Computed values

Crystal & Symmetry & Theory & Γ-point frequency of the computational cell's topmost phonon branch [cm^-1] \\
\hline
lithium chromium bromide Li$_{2}$CrBr$_{5}$ & #8 & MACE-MPA-0 (machine-learned potential) & 331.7 \\